orthorhombic Y₆ZnSi₂ [Immm] by r2SCAN meta-GGA → shortest Si–Si bond length 2.38 Å, shortest Y–Si distance 2.87 Å, shortest Y–Zn distance 3.06 Å
Hg3CdH4 [Immm] by HSE06 hybrid DFT → calculated band-gap energy 0.00 eV
monoclinic FrGa₃Cl₈ [C2/m] by HSE06 hybrid DFT → calculated band-gap energy 5.06 eV
tetragonal Zr₄NiAg [P4/mcc] by r2SCAN meta-GGA → Ni quadrupolar coupling constant C_Q (absolute value) 6.83 MHz, frequency of the uppermost Ni NQR line 3.41 MHz, electric field gradient (EFG) V_zz at silver nuclei -2.66 ×10²¹ V/m², EFG asymmetry parameter η at the Ag site 0.00
orthorhombic SrSn₃Sb₄ [Pnma] by r2SCAN+rVV10 → ΔH_f -0.34 eV atom⁻¹
monoclinic Ni₂Sb₃As [Pm] by r2SCAN meta-GGA → ⟨V_Bader⟩(Ni) 13.5 Å3, ⟨V_Bader⟩(Sb) 23.8 Å3, ⟨V_Bader⟩(As) 21.1 Å3
Ca2AgZn4Al3 [P-4m2] by r2SCAN meta-GGA → ε_2^inter(0.5 eV) 62, ε_2^inter(0.75 eV) 32, ε_2^inter(1 eV) 26, ε_2^inter(1.25 eV) 18, ε_2^inter(1.5 eV) 16, ε_2^inter(2 eV) 11
monoclinic Li₂BiSbSe₄ [P2/m] by r2SCAN shifted to the HSE06 gap+SOC → n(0) 3.68, electronic part of the relative permittivity (ε_el) 13.5, optical constant n at 589 nm 4.31, long-wavelength birefringence 0.244, 589 nm birefringence 0.324, optical absorption edge at 1 μm⁻¹ (direct transitions only) 1.03 eV
orthorhombic Eu₂RhIrSn₄ [Amm2] by r2SCAN meta-GGA → magnetization 0.87 T, P(E_F) 33 %
AgAu6Ga2 [Amm2] by r2SCAN meta-GGA → real permittivity ε′ at 633 nm -18, dielectric loss factor ε″ at 633 nm wavelength 17
tetragonal Cr₂MoO₆ [P4₂/mnm] by r2SCAN+U → critical temperature for antiferromagnetic order 67 K, T_MFA 88 K, θ_CW 2.4 K, spin-wave bandwidth 26 meV, speed of the fastest magnons 4.0 km s⁻¹
tetragonal Tl₅LaCl₈ [I-4] by r2SCAN+rVV10 → electric field gradient (EFG) V_zz at lanthanum nuclei -1.43 ×10²¹ V/m², EFG asymmetry parameter η at the La site 0.00, La quadrupolar coupling constant C_Q (absolute value) 7.12 MHz, frequency of the uppermost La NQR line 1.53 MHz
stephanite (Ag₅SbS₄) by HSE06 hybrid DFT → calculated band-gap energy 1.56 eV; vs expt.: band gap = 1.6 eV (stephanite)
trigonal CsPbSbBr₆ [P312] by r2SCAN+rVV10 shifted to the HSE06 gap → n(0) 2.02, electronic part of the relative permittivity (ε_el) 4.09, optical constant n at 589 nm 2.13, long-wavelength birefringence 0.011, 589 nm birefringence 0.020, Abbe number (ν_d) 12
orthorhombic Ca₃AlAs₃ [Pnma] by r2SCAN meta-GGA → C11 80.0 GPa, C12 34.1 GPa, C13 28.0 GPa, C22 114 GPa, C23 28.1 GPa, C33 82.8 GPa
orthorhombic CeRuGeH₂ [Cmcm] by r2SCAN meta-GGA → ΔH_f -0.63 eV atom⁻¹
monoclinic Sc₂SnTe₄ [C2/m] by r2SCAN+rVV10 → electric field gradient (EFG) V_zz at scandium nuclei -0.38 ×10²¹ V/m², EFG asymmetry parameter η at the Sc site 0.46, Sc quadrupolar coupling constant C_Q (absolute value) 2.05 MHz, frequency of the uppermost Sc NQR line 0.429 MHz, electric field gradient (EFG) V_zz at tin nuclei 1.14 ×10²¹ V/m², EFG asymmetry parameter η at the Sn site 0.26
Y4P2Te [R-3m] by r2SCAN+rVV10 → normalized first moment of the occupied Te 5p projected density of states about E_F -3.83 eV
Ca3Pa2MgP6 [C2/m] by r2SCAN shifted to the HSE06 gap → index of refraction at 589 nm for light polarized perpendicular to the ab-plane 3.94, RI at 589 nm (along b) 4.51, refractive index n_a at 589 nm 4.64
monoclinic Ba₃U₂PuO₉ [Cm] by r2SCAN+U → calculated lowest direct bandgap 0.80 eV, calculated electronic band gap E_g with SOC included 0.51 eV
Sr3TeO6 [P21/c] by r2SCAN meta-GGA → first-order pressure coefficient of the electronic gap 68.8 meV/GPa, calculated slope of E_g versus the natural logarithm of volume -7.75 eV, calculated change in the smallest direct energy gap per unit volumetric strain -7.95 eV, bulk modulus −V(∂P/∂V) 113 GPa
cubic Sc₃Sn [Pm-3m] by r2SCAN meta-GGA → ε_2^inter(0.5 eV) 52, ε_2^inter(0.75 eV) 36, ε_2^inter(1 eV) 23, ε_2^inter(1.25 eV) 17, ε_2^inter(1.5 eV) 12, ε_2^inter(2 eV) 15
triclinic Li₅Cr₂V₃O₁₀ [P-1] by r2SCAN+U → ΔH_f -2.42 eV atom⁻¹
orthorhombic CdB₅O₇F₃ [Cmc2₁] by r2SCAN meta-GGA → mean Bader effective charge Q_B of Cd 1.55 e, mean Bader effective charge Q_B of B 2.45 e, mean Bader effective charge Q_B of O -1.61 e, mean Bader effective charge Q_B of F -0.85 e
tetragonal V₅Ga₂Si [I4/mcm] by r2SCAN meta-GGA → occupation n_3d per V atom 4.0, normalized first moment of the occupied V 3d projected density of states about E_F -1.70 eV, occupation n_4s per Ga atom 1.1, normalized first moment of the occupied Ga 4s projected density of states about E_F -7.20 eV, occupation n_4p per Ga atom 2.5, normalized first moment of the occupied Ga 4p projected density of states about E_F -3.25 eV
cubic RbBaHgBi [F-43m] by r2SCAN+rVV10 shifted to the HSE06 gap → n(0) 3.86, electronic part of the relative permittivity (ε_el) 14.9, optical constant n at 589 nm 4.66, optical absorption edge at 1 μm⁻¹ (direct transitions only) 1.43 eV, calculated offset of the absorption onset above the band gap 0.40 eV, optical absorption edge at 10 μm⁻¹ (direct transitions only) 1.43 eV
CaMnCmTiO6 [Pc] by r2SCAN+U → calculated lowest direct bandgap 0.93 eV, calculated electronic band gap E_g with SOC included 0.40 eV
Y8CuAg2 [Cm] by r2SCAN meta-GGA → occupation n_4d per Y atom 2.1, normalized first moment of the occupied Y 4d projected density of states about E_F -1.17 eV, occupation n_3d per Cu atom 9.6, normalized first moment of the occupied Cu 3d projected density of states about E_F -3.67 eV, occupation n_4d per Ag atom 9.7, normalized first moment of the occupied Ag 4d projected density of states about E_F -5.23 eV
Ni2CuZn3 [P4/mmm] by r2SCAN meta-GGA → Ni 3d contribution to N(E_F) in states per eV per Ni atom 0.47, Cu 3d contribution to N(E_F) in states per eV per Cu atom 0.077, Zn 3d contribution to N(E_F) in states per eV per Zn atom 0.009
trigonal K₃LaBi₂O₆ [P-3m1] by r2SCAN meta-GGA → shortest Bi–O distance 2.04 Å, shortest La–O distance 2.39 Å, shortest K–O distance 2.85 Å
tetragonal LaMgIrSi₂ [I-4m2], iridium-193 Mössbauer spectra by r2SCAN meta-GGA → Ir isomer shift δ (vs. Ir metal) -0.09 mm/s
monoclinic CsHgIBr₂ [P2₁/m] by r2SCAN+rVV10 → occupation n_5p per Cs atom 6.0, normalized first moment of the occupied Cs 5p projected density of states about the VBM -6.97 eV, occupation n_5d per Hg atom 10, normalized first moment of the occupied Hg 5d projected density of states about the VBM -5.80 eV, occupation n_5p per I atom 5.4, normalized first moment of the occupied I 5p projected density of states about the VBM -1.05 eV